{"formula": "Ag2O3", "sg": "Fdd2", "case": "O vacancy, site 16b at 0.02 0.33 0.12", "xc": "r²SCAN with HSE06 band edges", "remark": "further charges may be stable", "transition level above valence band (+2/+1) [eV]": 0.90, "transition level below conduction band (+2/+1) [eV]": 0.85}